Calculated properties

| Compound | Space group | Case | Method | Remark | Result |
|---|---|---|---|---|---|
| monoclinic HfO2 | P21/c | In on Hf's site next to Ti on Hf's site, charge -1, atom: Ti with 7 O at 1.83 to 2.40 Å, part of the defect | r2SCAN meta-GGA | - | ground-state Bader charge of Ti 2.31 e |
| HfO4Zr | Pc, No. 7 | W_Hf-La_Hf, polar orthorhombic phase, Hf and Zr in alternate (001) planes, charge -1, spin 1, about C1 symmetry, nucleus: Zr with 7 O at 2.03 to 2.26 Å, 3.45 Å from the atom with the most spin | DD-PBE0 on HSE06 geometries | not checked against measurements | C_Q(⁹¹Zr) 20.9 MHz |
| Ru | P63/mmc | N-S pair (interstitial N and S on Ru's site), 96-site supercell, 2.53 Å apart, sharing no host neighbours, N beside 5 Ru | RPBE on rescaled r2SCAN geometries | not checked against measurements; the interaction reaches far, so further shells and periodic images may matter | binding energy (positive for attraction) 0.934 eV |
| InP (F-43m) with F on 3.12% of the P sites (6.1×10²⁰ cm⁻³) | - | periodic array of neutral dopants, at the undoped r2SCAN+rVV10 lattice, third-lowest competing form, site symmetry -43m | r2SCAN meta-GGA | not checked against measurements | ΔE with respect to the energetically preferred structure of site symmetry mm2 0.69 eV; average bond length around F 2.427 Å; displacement Δr of F relative to the host lattice site 0.00 Å |
| third transition state for Si–N bond cleavage by aqueous HF2⁻ in the silicon nitride cluster model Si(OH)3-NHSiH3 | - | 4 further explicit waters, etchant at 1 mol/L, associative path; at this point: Si-N breaks | B3LYP-D4/C-PCM | - | interatomic distance r(Si-N) for the bond to the departing group 2.416 Å; magnitude of the unstable-mode frequency 146 1/cm |
| non-crystalline In–Ga–Zn oxide with [In]:[Ga]:[Zn] = 2:3:1 | - | Ga atom (bonded to 4 O; 3.90 Å from the defect) (the lower in shift of 2 such) at an O vacancy (charge 0; the missing O was bonded to 1 In and 2 Ga; nearest metals Ga at 1.7 Å, Ga at 1.8 Å, In at 2.6 Å, In at 3.2 Å and Zn at 3.5 Å) | r2SCAN meta-GGA | not checked against measurements; a learned potential made the glass; with the core hole its sign may differ | initial-state gallium 1s core-electron binding energy minus its mean value in the film without defects -0.18 eV; Ga 1s BE shift (initial state only, same atom, defective minus pristine) 0.00 eV |
| bilayer of a-HfO2 on top of a-InGaZn4O7 | - | Hf atom (bonded to 5 O at 2.03 to 2.22 Å and 1 N at 2.34 Å; bonded to the added N; 0.4 Å into the amorphous HfO2 from the interface) at an O vacancy with added N (charge +1; 0.2 Å into the amorphous HfO2 from the interface) in a stack | PBEsol ΔSCF on HSE06 geometries | atoms' shifts narrowly missed their lab check; one small model of the interface; the frozen core made Hf's shifts 21% too large in test molecules | change in the same atom's Hf 4f binding energy on introducing the defect 0.10 eV; Hf 4f core-level shift in the initial-state approximation, with respect to the same atom in the absence of the defect 0.18 eV; final-state (screening) contribution to the Hf 4f binding energy shift relative to the same atom in the defect-free structure -0.08 eV |
| α-cristobalite SiO2(101) with 4.9 Si-CH3 per nm² | - | etch step (*O)3Si(CH3) + HF(g) → (*O)2SiF(CH3) + *OH (HF breaking the Si-O back bond), 1.63 nm² cell | rev-vdW-DF2//r2SCAN+rVV10 | r2SCAN+rVV10 missed its lab check on barriers; a higher saddle may lie on the way; the saddle covers only a later part of the step; the saddle covers only part of the step | backward barrier 0.28 eV |
| Ta | Im-3m, No. 229 | kink in a step parallel to the [1-11] direction on the (110) facet, unreconstructed, from the vicinal (11 7 -2) surface with kinks 7.6 Å apart and terraces 9.0 Å wide, for the Ta atom with 7 neighbours within 3.41 Å | GGA-PBEsol | - | displacement Δz from the ideal bulk site along the outward normal of the vicinal surface -0.33 Å; mean bond-length relaxation (d − d_bulk)/d_bulk -5.1 %; mean energy of the filled d states (E_F set to zero) -1.56 eV |
| amorphous In-Ga-Zn oxide (In:Ga:Zn = 5:1:3) | - | O atom (bonded to 2 In, 1 Ga and 1 Zn; 2.95 Å from the defect) at an O vacancy holding two H (charge +2; as one H on metal and a hydroxyl; the missing O was bonded to 2 In, 1 Ga and 1 Zn; nearest metals In at 2.2 Å, Zn at 2.2 Å, In at 2.3 Å, Ga at 2.3 Å and In at 3.4 Å) | r2SCAN meta-GGA | such values missed their lab check; a learned potential made the glass | nuclear quadrupole coupling constant C_Q of ¹⁷O -2.23 MHz; electric-field-gradient (EFG) asymmetry η 0.66 |
| cubic In2O3 | - | Na_i center, charge +1, no free-carrier scattering, 1e20 defects/cm³ | PBEsol (partly with r2SCAN force constants) + T-matrix and Boltzmann transport | the same calculation in r2SCAN missed its lab check on dopants that give free carriers; the defect's scattering is probably a little low | mode-averaged phonon-defect scattering rate at ν = 0.5 THz 0.014 ns⁻¹; mode-averaged phonon-defect scattering rate at ν = 1 THz 0.28 ns⁻¹; mode-averaged phonon-defect scattering rate at ν = 1.5 THz 1.8 ns⁻¹; mode-averaged phonon-defect scattering rate at ν = 2 THz 7.5 ns⁻¹; mode-averaged phonon-defect scattering rate at ν = 3 THz 63 ns⁻¹; mode-averaged phonon-defect scattering rate at ν = 4 THz 70 ns⁻¹ |
| N on C's site near the interface of nitrided SiO2 on the polar faces of 4H-SiC | - | 3.8 Å into the 4H-SiC from interface 1, the Si face, (0001), of 4H-SiC against nitrided SiO2 | HISS | one site in one model; the same calculation in HSE06 missed its lab check | Fermi level above the 4H-SiC VBM at which charge states +1 and -1 have equal formation energy 3.67 eV |
| CHf | Fm-3m, No. 225 | interstitial Mo (Mo_i) diffusion | HSE06 on r2SCAN geometries | not checked against measurements; a hybrid on so coarse a k-mesh is unreliable in a metal | barrier to long-range 3D migration 1.22 eV |
| OZn | - | V_Zn-S_O, charge -1, spin 1/2, about Cs symmetry, nucleus: O with 4 Zn at 1.96 to 1.99 Å, 3.59 Å from the atom with the most spin, mean of 2 alike | HSE06 hybrid DFT | this charge is never the stable one | p contribution to the site's PAW-sphere spin magnetisation 0.020 electrons |
| AlN | - | Os_Al center, charge -1, spin 1, about C3v symmetry, nucleus: N with 3 Al at 1.87 Å and 1 Os at 2.17 Å, 2.17 Å from the atom with the most spin | HSE06 hybrid DFT | - | ¹⁴N principal hyperfine coupling constant (smallest in magnitude) -0.64 MHz; ¹⁴N principal hyperfine coupling constant (middle by magnitude) -0.64 MHz; principal ¹⁴N hyperfine coupling constant of largest magnitude -2.05 MHz; part of the ¹⁴N hyperfine constant a_iso due to core-electron spin polarization -0.07 MHz |
| hydroxylated α-Al2O3(0001), with 5.1 terminal OH and 5.1 bridging OH per nm² | - | reaction O-H* + GaMe3 → O-GaMe2* + CH4 (first ligand exchange), 1.37 nm² cell | HSE06-D3(BJ)//r2SCAN+rVV10 | not checked against measurements | reactant E_ad (negative for exothermic adsorption) -0.96 eV; reaction energy from separated reactants to separated products -1.97 eV; overall reaction energy at the most favourable site found (isolated reactants → isolated products) -2.20 eV; ΔE_rxn from separated reactants to products still adsorbed on the surface -1.96 eV |
| non-crystalline In–Ga–Zn oxide with [In]:[Ga]:[Zn] = 4:1:1 | - | In atom (bonded to 4 O and 1 H; to 5 O without the defect; 1.87 Å from the defect) at an O vacancy holding one H (charge -1; as H on metal; the missing O was bonded to 2 In, 1 Ga and 1 Zn; nearest metals In at 1.7 Å, Ga at 1.8 Å, Zn at 2.3 Å, In at 2.5 Å and Zn at 3.8 Å) | r2SCAN meta-GGA | not checked against measurements; a learned potential made the glass; metals trap two of the electrons, and in HSE06 such forms are almost never as stable as charge +1; without the cell's charged background, about 0.2 eV higher per unit of positive charge; with the core hole its sign may differ | initial-state indium 1s core-electron binding energy minus its mean value in the film without defects 0.28 eV; In 1s BE shift (initial state only, same atom, defective minus pristine) -0.08 eV |
| monoclinic Ga2O3 | - | Mg_Ga-F_O, charge +1, spin 1/2, on the O site with 3 Ga at a mean 1.91 Å and the Ga site with 6 O at a mean 2.00 Å, about C1 symmetry, nucleus: O with 3 Ga at 1.84 to 1.97 Å, 3.04 Å from the atom with the most spin | r2SCAN on HSE06 geometries | in a test radical the isotropic part was over 25% off the all-electron value | isotropic ¹⁷O hyperfine constant A_iso -6.83 MHz; electron–nuclear dipolar coupling constant T for ¹⁷O (A∥ = A_iso + 2T) -7.10 MHz |
| gaseous GeCl4 | - | name: germanium tetrachloride | G0W0@ωB97X-D3(BJ)//ωB97X-D3(BJ) | not checked against measurements | IE of occupied level 6, numbered from the top with degenerate levels merged 25.7 eV; IE of occupied level 7, numbered from the top with degenerate levels merged 27.2 eV |
| a shorted capacitor of polar (Pca21) Hf0.5Zr0.5O2 (001) between Si-ended CoSi2(001) electrodes | - | 8 cation planes thick, ordered alloy, fluorite-type CoSi2 strained to fit the film, abrupt single-domain model, polarization counted from cubic fluorite, with 1/2 H added for each outermost cation at its top interface, polarized away from the top interface | PBEsol with a finer k-mesh on r2SCAN+rVV10 geometries | the same calculation in HSE06 missed its lab check; the electrode is strained by up to 5.1% | electron Schottky barrier height with polarization pointing away from the interface 1.12 eV; electron SBH at the interface on the head side of the polarization vector 1.29 eV; hole Schottky barrier height with polarization pointing away from the interface 2.89 eV; hole Schottky barrier height with polarization pointing toward the interface 2.73 eV |
| hydrogen interstitial (H_i) in a-In-Ga-Zn-O with In:Ga:Zn = 2:2:1 | - | 168-atom sample no. 3 | HSE06 (relaxed in HSE06) + transition-state theory with r2SCAN prefactors | a learned potential made the glass; the activation energy is too high, to judge by measurements | trap-limited defect diffusivity at 100 °C as log10(D in cm²/s), E_F at the CBM, trapping in charge state -1 -18.3; trap-limited defect diffusivity at 200 °C as log10(D in cm²/s), E_F at the CBM, trapping in charge state -1 -14.8 |
| monoclinic O2Zr | - | Mo_Zr center, charge -1, spin 3/2, about C1 symmetry, nucleus: Mo with 6 O at 2.03 to 2.25 Å, part of the defect and with the most spin | r2SCAN on HSE06 geometries | transition-metal guests' couplings missed their lab check; the orbital term is left out, and may be large | isotropic ⁹⁵Mo hyperfine coupling a 87.8 MHz; molybdenum-95 axial hyperfine coupling b (A∥ = a + 2b) -1.78 MHz |
| non-crystalline In–Ga–Zn oxide with [In]:[Ga]:[Zn] = 10:1:1 | - | O atom (bonded to 4 In; 3.55 Å from the defect) at two interstitial H from a split H2 (charge 0; as one H on metal and a hydroxyl; the metals nearest to either H are In at 1.9 Å, In at 2.0 Å, In at 2.5 Å, In at 2.6 Å and In at 2.7 Å) | r2SCAN meta-GGA | such values missed their lab check; a learned potential made the glass | nuclear quadrupole coupling constant C_Q of ¹⁷O 1.79 MHz; electric-field-gradient (EFG) asymmetry η 0.26 |
| a free-standing (001) film of 6 cation layers cut from polar orthorhombic (Pca21) Hf0.5Zr0.5O2 | - | polar axis c, Hf and Zr in alternate planes, 1×2 cell, with 2 × (OH⁻ added on the positive face and H⁺ added on the negative face), doped with 1 Be for Hf and 1 O vacancy per 53 Å² cell, dopants in the middle layers | r2SCAN on r2SCAN+rVV10 geometries | not checked against measurements; the doped film is only metastable; includes a rearrangement of a face | E_sol per Be (wurtzite BeO → monoclinic HfO2) 1.872 eV per Be |
| Si0.5Ge0.5(100)-(2×1), with one H on each dimer atom, then modified (added O: 0.8 per nm²) | - | recoil ejection of SiHO from the surface, kick along the outward normal to the group SiHO as a whole with ligands that it shared with its neighbours, which has 1 Si-Si, 1 Si-Ge and 1 O-Si bonds to the surface and whose Si lies 1.38 Å below the highest atom, 1.22 nm² cell at 0 K | r2SCAN molecular dynamics | not checked against measurements | est. post-escape outward K.E. of SiHO (recoil energy 10.59 eV) 0.58 eV |
| Os | P6_3/mmc, No. 194 | solute Cr atoms | optB86b-vdW on r2SCAN geometries | the same calculation in r2SCAN missed its lab check on differences between solutes | activation energy for vacancy-mediated diffusion at equilibrium, referenced to the most stable site 6.25 eV |
| GaP | - | Mo_Ga center, in its lowest form at each charge | r2SCAN meta-GGA | not checked against measurements | (0/-1) acceptor level above the valence band 1.14 eV; ∂(ε(0/-1) − E_VBM)/∂P -9 meV/GPa; pressure dependence of the (0/-1) level depth below E_C, d(E_C − E_T)/dP -11 meV/GPa |
| F on O's site in a stack of monoclinic HfO2(010) between TiN(001) electrodes with 7.5 more O per nm² | - | 4.5 Å from the electrode's outer plane at interface 1, in the monoclinic HfO2, at a site bonded to 3 Hf, 9.4×10¹³ per cm² | r2SCAN meta-GGA | one site in one model; includes a wider rearrangement of the stack; only its sign was checked against measurements | Δφ_bn (positive if EWF rises) -0.30 eV |
| H interstitial in amorphous In-Mg-O (In:Mg = 5:1) | - | 145-atom sample no. 2 | r2SCAN meta-GGA | a learned potential made the glass; the activation energy is too high, to judge by measurements on In-Ga-Zn oxides | macroscopic migration barrier, highest saddle on the easiest long-range path minus deepest-site energy, q = +1 1.50 eV |
| Sn-substituted InAs (F-43m, 3.12% Sn occupancy on the As site, 5.6×10²⁰ cm⁻³) | - | periodic array of neutral dopants, at the undoped r2SCAN+rVV10 lattice, no spin-orbit coupling | r2SCAN meta-GGA | the same calculation in HSE06 missed its lab check | increase in the optical gap ΔE_g,opt 0.266 eV |
| near-interface V_Ge for HfO2/SiO2 on Si0.5Ge0.5(001) with the in-plane lattice constant of Si | - | 1.7 Å into the Si0.5Ge0.5 from interface 1, the upper (001) face of Si0.5Ge0.5 against SiO2, at a site bonded to 4 Si | HSE06 hybrid DFT | one site in one model; one charge is only metastable; the defect moves or rebonds away from this site; includes a wider rearrangement of the stack; not converged with the cell's size; this method missed its lab check | energy of the +1/0 transition level relative to the valence-band edge of Si0.5Ge0.5 -0.47 eV; E_c − E(+1/0), Si0.5Ge0.5 1.21 eV; defect level (+1/0) above E_V of a-SiO2 4.02 eV; trap level (+1/0) below E_C of a-SiO2 3.45 eV; defect level (+1/0) above E_V of a-HfO2 3.24 eV; trap level (+1/0) below E_C of a-HfO2 2.31 eV |
| restructured C54 TiSi2(001) with 7.7 O nm⁻² adsorbed on the initially bare surface | - | reaction 1/2 O2(g) → O(surface), 1.57 nm² cell | rev-vdW-DF2//r2SCAN+rVV10 | not checked against measurements; a rebuilt layer, which a real surface needn't reach | mean energy of reaction for building up this coverage from zero -4.06 eV; mean ΔE_rxn from 5.1 nm⁻² up to this coverage -4.05 eV |